Computed values

Task: estimate the r²SCAN result for a Mn-on-Y substitution in cubic yttrium(III) oxide in Ia-3 (6-fold O-coordinated Y site, mean distance 2.28 Å, total magnetic moment 4 μB for q = 0 and 5 μB for q = -1).
Answer: mass-weighted displacement ΔQ between charge states 0 and -1 2.93 amu^½ Å and ΔR_max between charge states 0 and -1 0.28 Å

Task: estimate the HISS result for a Cl-on-As substitution in gallium(III) arsenide (GaAs) (overall spin moment 0 μB when the defect charge is +2, 1 μB when it is +1) (remark: one charge is never the lowest (negative U)).
Answer: mass-weighted displacement ΔQ between charge states +2 and +1 4.49 amu^½ Å and ΔR_max between charge states +2 and +1 0.58 Å

Q: What does HSE06 give for a defect pair of an O-on-C substitution and a N-on-C substitution in 4H-silicon carbide (h-site C next to h-site C, N↑ − N↓ equivalent to 1 μB with defect charge +2 and 0 μB with defect charge +1, not the ground-state form but a metastable one at charge +1) (remark: the pair isn't bound at some charges)?
A: The mass-weighted displacement ΔQ between charge states +2 and +1 is 2.35 amu^½ Å and the ΔR_max between charge states +2 and +1 is 0.26 Å.

Task: estimate the HISS result for a defect pair of a Si-on-Hf substitution and a Si-on-Hf substitution in monoclinic hafnium dioxide (overall spin moment 1 μB when the defect charge is +1, 0 μB when it is 0).
Answer: mass-weighted displacement ΔQ between charge states +1 and 0 3.77 amu^½ Å and ΔR_max between charge states +1 and 0 0.27 Å

Task: estimate the HSE06 result for a defect pair of a vacant Ga site and a Hf-on-Ga substitution in beta-gallia in C2/m (Ga sites: CN = 4 to O, d_avg = 1.84 Å, and CN = 4 to O, d_avg = 1.84 Å, M = 1 μB (q = +1), 2 μB (q = 0), metastable at q = +1) (remark: it has rearranged away from the named sites; one charge is never the lowest (negative U); may be a broken-symmetry spin state; its two charges lie on unlike sites).
Answer: mass-weighted displacement ΔQ between charge states +1 and 0 2.49 amu^½ Å and ΔR_max between charge states +1 and 0 0.25 Å

Q: What does r²SCAN give for a defect pair of interstitial O and interstitial F in silicon (Si) (overall spin moment 0 μB when the defect charge is +1, 1 μB when it is 0) (remark: one charge is never the lowest (negative U))?
A: The mass-weighted displacement ΔQ between charge states +1 and 0 is 2.80 amu^½ Å and the ΔR_max between charge states +1 and 0 is 0.43 Å.

Task: estimate the DD-r2SCAN result for a Cr-on-Mg substitution in magnesia (MgO) (overall spin moment 2 μB when the defect charge is +2, 3 μB when it is +1).
Answer: mass-weighted displacement ΔQ between charge states +2 and +1 1.17 amu^½ Å and ΔR_max between charge states +2 and +1 0.11 Å

Task: estimate the r²SCAN result for an Ag-on-Zr substitution in baddeleyite (zirconium oxide) (overall spin moment 1 μB when the defect charge is 0, 0 μB when it is -1) (remark: one charge is never the lowest (negative U); the same atoms are lower as another defect).
Answer: mass-weighted displacement ΔQ between charge states 0 and -1 2.53 amu^½ Å and ΔR_max between charge states 0 and -1 0.21 Å

Task: estimate the HSE06 result for interstitial O near the interface of Al2O3 on Al0.25Ga0.75N(0001) (5.9 Å into the Al0.25Ga0.75N from interface 1, the Ga face, (0001), of Al0.25Ga0.75N against Al2O3, bonded to 1 Al + 3 Ga at charge +2, bonded to 1 Al + 2 Ga at charge -2) (remark: one site in one model; includes a wider rearrangement of the stack; the defect moves or rebonds away from this site; this method missed its lab check; includes rebonding).
Answer: mass-weighted displacement ΔQ between charge states +2 and 0 12.0 amu^½ Å